Computed values

hexagonal Ag<sub>5</sub>Cu<sub>2</sub>Al<sub>7</sub> (P-6m2) by PBEsol -> average DOS within approximately ±0.4 eV of the Fermi level 0.268 states/eV per atom
Ca2PtGe3 (P6/mmm), La substituting for Ca (next to 8 Ge and 4 Pt), 1 in 8 by r²SCAN -> lattice parameter along the a axis 8.473 Å, length of lattice vector c 4.259 Å, mean distance between the dopant and its 12 nearest neighbours 3.257 Å, volumetric strain based on volume per atom 1.068 %
monoclinic BaSn<sub>5</sub>Te<sub>6</sub> (C2/m) by OFR2 -> m<sub>h</sub>* (harmonic average over directions) 0.116 m_0
orthorhombic RuB<sub>2</sub> (Pmmn), zinc dopant on a ruthenium site, sublattice concentration 1/8 by r2SCAN+D3(BJ) -> ΔE<sub>sub</sub> 3.26 eV
triclinic TiTaSnTe<sub>6</sub> (P1) by r2SCAN+rVV10 -> calculated VBM–CBM gap 0.00 eV
CaB2H8 (P42/m) by DD-RSH-CAM -> calculated maximum gap around the Fermi energy 8.448 eV, calculated energy gap between occupied and unoccupied states 8.448 eV
NbSiSe (P4/nmm), Ga substituting for Si, 1 in 8 by MGGAC -> average DOS within approximately ±0.4 eV of the Fermi level 0.362 states/eV per atom
trigonal SnSiTe<sub>3</sub> (P-31m), 2D sheet, 2L by N12 -> calculated VBM–CBM gap 0.00 eV
orthorhombic Ca<sub>2</sub>MgSe<sub>3</sub> (100) surface (Immm), film thickness 8.1 Å by PBEsol+D3(BJ) -> valence band maximum below the vacuum level 4.66 eV
Ba2Cu3BiO6 (P4/mmm), (101) surface, 7.3 Å film by PBEsol -> E<sub>surf</sub> 0.70 J/m^2
VMoO5 (P4/n), Nb substituting for Mo, 1 in 4 by HSE06 -> average DOS within approximately ±0.4 eV of the Fermi level 0.117 states/eV per atom, degree of spin polarisation around E<sub>F</sub> 100 %, total magnetization of the cell 3 Bohr magnetons, largest atomic spin magnetic moment 0.570 Bohr magnetons
rhombohedral Co<sub>3</sub>Ga<sub>3</sub>Ge (R-3m), neutral cobalt antisite on the gallium site, 28-atom host supercell by r2SCAN+rVV10 -> average DOS within approximately ±0.4 eV of the Fermi level 0.438 states/eV per atom, degree of spin polarisation around E<sub>F</sub> 1.66 %, total magnetization of the cell 9.005 Bohr magnetons, largest atomic spin magnetic moment 2.006 Bohr magnetons